First-principles data

clean AlN(10-10), surface Al atom (bonded to 3 N, and to B of the adsorbate; level with the adsorbate-free surface's top heavy atom) beside reacted B2H6 (rearranged), coverage 1.08 × 10¹⁴ cm⁻² | r2SCAN on r2SCAN+rVV10 geometries (remark: other products may be lower) | ground-state partial charge on Al from Bader analysis 2.40 e | Bader atomic charge q(Al) in the core-hole final state, hole charge counted 2.60 e
HfSiO4 in I41/amd, Al on Si's site next to P on Si's site, charge 0, atom: Al with 4 O at 1.72 to 1.73 Å, part of the defect | r2SCAN | ground-state q_Bader(Al) 2.46 e
cubic Y2O3 in Ia-3, no. 206, V_O-Al_Y associate, charge 0, on the Y site with 6 O at 2.25 to 2.33 Å, atom: Al with 3 O at 1.84 to 1.89 Å, part of the defect | r2SCAN | ground-state q_Bader(Al) 1.41 e
clean Al(111) surface, surface Al atom (bonded to 8 Al, and to Cl of the adsorbate; 0.1 Å above the adsorbate-free surface's top heavy atom) beside reacted ClF3 (split into Cl (on Al) and 3 × F (on Al)), coverage 0.91 × 10¹⁴ cm⁻² | r2SCAN on r2SCAN+rVV10 geometries (remark: other products may be lower) | ground-state partial charge on Al from Bader analysis 0.39 e | Bader atomic charge q(Al) in the core-hole final state, hole charge counted -0.84 e